With r²SCAN molecular dynamics, we obtain for the recoil ejection of HfF5 from the surface of monoclinic HfO<sub>2</sub>(-111), starting from the bare surface, with 2 F put in place of O at 10.7 per nm² (kick along the outward normal to the group HfF5 as a whole with ligands that it shared with its neighbours, which has 2 Hf-F and 3 F-Hf bonds to the surface and whose Hf lies 1.89 Å below the highest atom, 1.31 nm² cell at 0 K, one trajectory after a recoil of 8.789 eV, the departing fragment being the kicked atoms with any ligands that hung on them, less any that have broken away) (remark: may be off, as the trajectory didn't conserve energy well) a restoring (binding) force on the ejecting fragment at 23.04 fs of 5.20 eV/Å, a restoring (binding) force on the ejecting fragment at 47.04 fs of 4.42 eV/Å, a restoring (binding) force on the ejecting fragment at 80.04 fs of 2.92 eV/Å, a restoring (binding) force on the ejecting fragment at 121.62 fs of 2.07 eV/Å, a restoring (binding) force on the ejecting fragment at 177.3 fs of 0.77 eV/Å and a restoring (binding) force on the ejecting fragment at 242.74 fs of 0.99 eV/Å. Calculations on the recoil ejection of AlF from the surface of reconstructed OH-terminated amorphous Al<sub>2</sub>O<sub>3</sub> after substitution of OH by F at an areal density of 5.4 nm⁻² (single-trajectory MD, 12.31 eV recoil of the whole AlF group along the outward surface normal, 2 Al-O and 2 Al-F bonds to the surface, Al 1.39 Å below the highest atom, 1.11 nm² cell, 0 K, departing fragment including ligands taken along by the kicked atoms and excluding any that broke off) with r²SCAN molecular dynamics (remark: a learned potential made the glass) yield a restoring (binding) force on the ejecting fragment at 7.52 fs of 4.12 eV/Å, a restoring (binding) force on the ejecting fragment at 15.11 fs of 4.52 eV/Å, a restoring (binding) force on the ejecting fragment at 24 fs of 5.45 eV/Å, a restoring (binding) force on the ejecting fragment at 35.63 fs of 5.54 eV/Å, a restoring (binding) force on the ejecting fragment at 51.49 fs of 0.67 eV/Å and a restoring (binding) force on the ejecting fragment at 73.99 fs of 1.96 eV/Å. Calculations on the recoil ejection of SiCl from the surface of NH<sub>2</sub>- and NH-bearing amorphous Si<sub>3</sub>N<sub>4</sub> in reconstructed form, with HCl added at 0.9 per nm² (one trajectory at 0 K in a 1.16 nm² cell, SiCl recoiling as a unit along the outward normal with 31.97 eV, with 3 Si-N bonds to the surface and Si 2.31 Å under the highest atom, departing fragment: kicked atoms with clinging ligands, less any broken away) with r²SCAN molecular dynamics (remark: a learned potential made the glass) yield a restoring (binding) force on the ejecting fragment at 44.96 fs of 2.22 eV/Å and a restoring (binding) force on the ejecting fragment at 52.57 fs of 1.56 eV/Å. With r²SCAN molecular dynamics, we obtain for the recoil ejection of SiH from the surface of Si(100)-(2×1):H with one H per dimer Si atom (kick 50° from the outward normal at a random open azimuth to the group SiH as a whole, which has 3 Si-Si bonds to the surface and whose Si lies 1.39 Å below the highest atom, 1.18 nm² cell at 0 K, one trajectory after a recoil of 10.14 eV, the departing fragment being the kicked atoms with any ligands that hung on them, less any that have broken away) a restoring (binding) force on the ejecting fragment at 155.13 fs of -0.99 eV/Å and a restoring (binding) force on the ejecting fragment at 259.48 fs of -0.30 eV/Å.